Calculations on BiLuO₈SbY (C2, no. 5) with HSE06 yield a mean atomic volume of 13 Å³ per atom. With TM, we obtain for Ba₂C₂Cl (C2/c, no. 15) a mean atomic volume of 26 Å³ per atom. With SevenNet-0 (machine-learned potential), we obtain for BaCaY4O8 (F-43m) a mean atomic volume of 17 Å³ per atom. Calculations on Ce2Pt2In (P4/mbm) with r2SCAN yield a mean atomic volume of 23 Å³ per atom. With r2SCAN, we obtain for ScCrO3 (Pnma) (remark: not the ground state) a mean atomic volume of 10 Å³ per atom. Calculations on MnTe2S6 (C2/m) with rVV10 yield a mean atomic volume of 23 Å³ per atom. Calculations on LuMoN₃ (R3c, no. 161) with r2SCAN yield a mean atomic volume of 12 Å³ per atom. With MACE-MPA-0 (machine-learned potential), we obtain for AsLa₈S₃Sb₄ (C2/m, no. 12) a mean atomic volume of 31 Å³ per atom. Calculations on HfZr2NbN4 (P4/mmm) with r2SCAN yield a mean atomic volume of 12 Å³ per atom. Calculations on CuLi₂TaTe₄ (P4̄2m, no. 111) with r2SCAN yield a mean atomic volume of 33 Å³ per atom. Calculations on F₂SiTi₂ (P3̄m1, no. 164) with r2SCAN+D3(BJ) yield a mean atomic volume of 13 Å³ per atom. With MACE-MPA-0 (machine-learned potential), we obtain for La3Ag2 (Fmmm) a mean atomic volume of 30 Å³ per atom. With PET-OMat-S (machine-learned potential), we obtain for AgPd₂Pt₈ (C2/m, no. 12) a mean atomic volume of 16 Å³ per atom. Calculations on D019 Ti3Sn (P63/mmc) with LDA yield a mean atomic volume of 17 Å³ per atom. With r2SCAN+rVV10, we obtain for Ni4Al (I4/m) a mean atomic volume of 11 Å³ per atom. Calculations on BiGaHf₂Pt₂ (I4̄2d, no. 122) with r2SCAN yield a mean atomic volume of 21 Å³ per atom. With PBEsol, we obtain for Co₅Rh₂Ru₂ (Imm2, no. 44) a mean atomic volume of 12 Å³ per atom. Calculations on Nb₂Si₂Ti (P4/mbm, no. 127) with r2SCAN yield a mean atomic volume of 16 Å³ per atom. Calculations on In₂OSi (Fdd2, no. 43) with r2SCAN yield a mean atomic volume of 21 Å³ per atom. With PBEsol, we obtain for Co₁₂Mn₂MoV (Imm2, no. 44) (remark: doubtful: the cells may be in different spin or electronic states, so their differences needn't come from the stated change) a mean atomic volume of 10 Å³ per atom. With r2SCAN+rVV10, we obtain for AlAs₃In₄N₂ (R3m, no. 160) a mean atomic volume of 21 Å³ per atom. Calculations on Co₅GeMn₆ (Cmmm, no. 65) with PET-OMat-S (machine-learned potential) yield a mean atomic volume of 12 Å³ per atom. Calculations on Rb₃S₂Se₂Ta (Fmm2, no. 42) with r2SCAN yield a mean atomic volume of 35 Å³ per atom. Calculations on ordered Mg₀.₅Cd₀.₅S (Pna2₁, no. 33) with PET-OMat-S (machine-learned potential) yield a mean atomic volume of 25 Å³ per atom.